At the r2SCAN+rVV10 level, rhombohedral PtS2 (space group R-3m) (T/K = 600) shows a lattice thermal conductivity κ_L in the a direction of 56 W/m-K, a b-axis lattice thermal conductivity of 56 W/m-K and a lattice thermal conductivity κ_l in the c direction of 0.80 W/m-K.
At the r2SCAN meta-GGA level, trigonal GeSiO4 (space group P3_121) (remark: signs depend on the cell's orientation) shows a piezoelectric constant d11 of 4.0 pC/N and a piezoelectric constant d14 of 1.4 pC/N.
At the r2SCAN meta-GGA level, rhombohedral Cu3VTe3Se (space group R3m) (remark: without LO-TO splitting) shows a highest Γ-point phonon frequency of 329 cm-1.
At the HSE06 hybrid DFT level, orthorhombic Sr3VO6 (space group Cmc2_1) shows an ε_inf of 5.07, a n of 2.25, a birefringence of 1.309, a sub-bandgap reflectance of 0.148 and a clamped-ion polarisability of 22.9 Å³ per formula unit.